Calculated properties

Compound & Space group & Case & Method & Remark & Result \\
\hline
monoclinic hafnium oxide & - & Ni$_{i}$ center, net spin 0 μB at charge 0 and 1 μB at charge -1 & HISS & a lower electronic state was found; one charge is never the lowest (negative U); such values missed their lab check & relaxation energy in charge state 0, from the equilibrium geometry of charge state -1 1.30 eV; Huang–Rhys factor on the q = 0 potential energy surface, starting from the q = -1 structure 32; effective phonon energy at charge 0, 0/-1 configuration coordinate 35 meV; effective phonon energy at charge -1, 0/-1 configuration coordinate 32 meV \\
alpha-quartz silica & P3$_{2}$21, #154 & nearest-neighbor Sn$_{Si}$–As$_{Si}$ pair, charge 0, spin 1/2, about C1 symmetry & PBEsol on HSE06 geometries & this charge is never the stable one & N↑ − N↓ summed over all As atoms 0.40 electrons; N↑ − N↓ summed over all O atoms 0.57 electrons; N↑ − N↓ summed over all Si atoms 0.03 electrons; N↑ − N↓ summed over all Sn atoms 0.00 electrons \\